Formula, Space group, Functional, Remark, Result
HgGaPaO5, C2/c, r2SCAN with spin–orbit coupling, -, valence spin splitting 0.00 meV; valence spin splitting coefficient α 0.00 eV Å; conduction spin splitting 0.00 meV; conduction spin splitting coefficient α 0.00 eV Å
Cs4EuSn3Se9, R3, r2SCAN+rVV10, -, "band centre from the valence band top (filled shells, Sn 5s) -9.35 eV; electrons per atom (filled shells, Sn 5p) 2.1; electrons per atom (filled shells, Se 4p) 4.7; band centre from the valence band top (filled shells, Se 4p) -3.29 eV"
HfCuSi, P4/nmm, r²SCAN, "metallic, and in good metals electrons carry most of the heat", bulk over shear modulus 1.59; longitudinal sound speed 5.50 km/s; transverse sound speed 3.22 km/s; mean sound speed 3.57 km/s; Debye temperature 430 K; minimum lattice thermal conductivity 1.1 W/(m K)
Sr-Pd-Ag-In compound Sr2PdAg3In4, P-4m2, r²SCAN, -, mean Bader charge (Sr) 1.43 e; mean Bader charge (Pd) -0.84 e; mean Bader charge (Ag) -0.71 e; mean Bader charge (In) 0.02 e
Fr2KAm2Si4O14, Cmmm, r²SCAN, -, states at Fermi level with spin-orbit coupling 0.00 per eV per atom
RbNa2Ge17, Fd-3m, r²SCAN, -, mean Bader basin volume (Rb) 32.3 Å³; mean Bader basin volume (Na) 10.6 Å³; mean Bader basin volume (Ge) 24.4 Å³
Cs2Pu3O8(SeO3)2, P-1, r²SCAN, -, volume 19.3 Å³/atom
Gd3Y13O24, P1, r²SCAN, -, elastic constant (C24) 0.0 GPa; elastic constant (C25) 0.0 GPa; elastic constant (C26) -9.2 GPa; elastic constant (C34) 0.0 GPa; elastic constant (C35) 0.0 GPa; elastic constant (C36) 9.3 GPa